DFT results

Compound; Space group; Method; Result
VSn3S7Se; #156; PBEsol+DMFT; "largest lasting moment of a d shell in the paramagnet 1.543 μB; largest instantaneous moment of a d shell 2.211 μB; mass enhancement of the quasiparticles 2.509"
TaCo; #166; vdW-DF-C09; "density of states within about 0.2 eV of the Fermi level 1.526 states/eV per atom; mean Fermi velocity 2.976 10⁵ m/s; spin polarisation near the Fermi level -15.19 %; largest spin moment on one atom 0.688 μB"